When GaAlNBi (P3m1) is calculated with OFR2, the density of states within about 0.2 eV of the Fermi level is 0.278 states/eV per atom.

When Pb2LiCuS2F2 (P-4m2) (-1.2% biaxial strain in the (001) plane) is calculated with DFT-HSE06, the calculated smallest direct gap is 2.200 eV, the hole mass (harmonic mean over directions) is 0.919 m_e, the energy relative to the unstrained cell is 1.836 meV/atom and the mean in-plane stress, positive in tension is -1.274 GPa.

We ran DFT-r2SCAN on Hf3Zr3GaBi2 (P-62m) (+1.5% isotropic strain within the (11-20) plane) and found that its lattice constant a is 7.687 Å, its lattice constant c is 4.047 Å, its density is 10.54 g/cm³, its mean distance to the nearest neighbour is 2.862 Å, its shortest distance from Hf to its first shell of neighbours is 2.696 Å and its longest distance from Hf to its first shell of neighbours is 3.527 Å.

We ran DFT-HSE06 on Mg2HfIn (P4/mmm) and found that its bulk modulus is 72 GPa.

When C7H7NO2Se4 (P2_1/c) (with the lattice vectors of C7H7NO2S4) is calculated with HSE06+D3, the calculated smallest direct gap is 2.290 eV and the hole mass (harmonic mean over directions) is 2.271 m_e.

We ran DFT (LDA) on ZrPtSi (Pnma) (+2.4% [100] uniaxial strain) and found that its calculated band gap is 0.00 eV.

When Mg2BeCd3S6 (P3m1) is calculated with PET-OMat-S (machine-learned potential) (remark: without LO-TO splitting), the highest zone-center phonon frequency is 593 cm⁻¹.

When C4Cl3CoO4Pb (R3) is calculated with PET-OMAD-S+D3(BJ) (machine-learned potential), the elastic constant C44 is 2.44 GPa and the Poisson's ratio (Hill average) is 0.306.

We ran DFT-r2SCAN on NiGe2 (C2/m) and found that its formation energy is -0.04 eV per atom.

We ran DFT (LDA) on MnRhCl6 (C2) (parallel magnetic moments) and found that its calculated band gap is 0.00 eV.

We ran PET-OMAD-S (machine-learned potential) on AgBiTe2 (P4/mmm) and found that its energy relative to the R3m structure is -80.22 meV/atom.

We ran PET-OMAD-S (machine-learned potential) on Rb2SrCdP2 (P-4m2) (remark: without LO-TO splitting) and found that its highest zone-center phonon frequency is 267 cm⁻¹.

We ran PET-MAD-S 1.6+D3(BJ) (machine-learned potential) on C6H11NO2 (P-1) (+1% uniaxial strain along [010]) (remark: doubtful: a label or description may not fit the structure that was computed) and found that its uniaxial stress, positive in tension is 0.062 GPa.

We ran MACE-MPA-0 (machine-learned potential) on TaMoFe4 (P-3m1) (remark: without LO-TO splitting) and found that its highest zone-center phonon frequency is 285 cm⁻¹.

When La2CoO4 (Cmce) is calculated with DFT (LDA), the net magnetic moment is 0.25 μB per atom.

We ran rev-vdW-DF2 on VTe2 (P63mc) and found that its formation energy is -0.30 eV per atom.

When KNiCl3 (Pm-3m) is calculated with DFT-r2SCAN (remark: not the ground state; doubtful), the density is 3.220 g/cm³, the mean distance to the nearest neighbour is 2.556 Å, the lattice constant a is 4.722 Å and the mean distance from the Ni site to its 6 nearest neighbours is 2.361 Å.

We ran DFT-HSE06 on MgMn2Hg2Te5 (Cm) (alternating spin-up and spin-down (010) planes) and found that its net magnetic moment is 0.00 μB per atom.

We ran HSEsol on Li6AsBi (P-6m2) and found that its calculated smallest direct gap is 1.656 eV and its hole mass (harmonic mean over directions) is 0.310 m_e.

When La3AgO6 (P2/m) (on the lattice of La3CuO6) is calculated with PBEsol0, the calculated band gap is 3.24 eV.

When RbCrF3 (C2/m) is calculated with MS-B86bl, the largest spin moment on one atom is 3.756 μB.

We ran r²SCAN+rVV10 on TiRuNi3Al3 (Amm2) and found that its density of states within about 0.2 eV of the Fermi level is 0.601 states/eV per atom.

We ran DFT-r2SCAN on Fe7Au9 (I4/mmm) (on the lattice of Fe7Pd9) and found that its density of states within about 0.4 eV of the Fermi level is 0.969 states/eV per atom, its spin polarisation near the Fermi level is -20.00 % and its largest spin moment on one atom is 3.128 μB.

We ran SevenNet-l3i5 (machine-learned potential) on Nb2WMo6 (C2/m) and found that its bulk modulus is 250 GPa.

We ran LAK on NbMo3CN3 (P3m1) (remark: doubtful: it includes the strain energy of another functional's geometry) and found that its formation energy is -0.46 eV per atom.

We ran sX-LDA on MgAg2GeSe4 (C2) and found that its calculated band gap is 1.42 eV.

When HfTaNb (P3m1) is calculated with PBEsol+DMFT, the calculated band gap is 0.00 eV.

When La2AlLuO6 (Pm) (+2% [001] uniaxial strain) is calculated with HSE06@PBE, the calculated smallest direct gap is 5.168 eV.

We ran r²SCAN+SOC on Ta4B3P (R-3m) (remark: doubtful: it includes the strain energy of another functional's geometry) and found that its formation energy is -0.70 eV per atom.

We ran CHGNet 0.3.0 (machine-learned potential) on La3B2C2N2 (C2/m) (-0.5% isotropic strain within the (100) plane) and found that its volume is 16.0 Å³ per atom.

We ran DFT (LDA) on In2AlAs2Sb (P-3m1) (remark: doubtful: it includes the strain energy of another functional's geometry) and found that its formation energy is -0.09 eV per atom.

We ran DFT-HSE06 on CoAg3 (Pm-3m) and found that its formation energy is 0.07 eV per atom.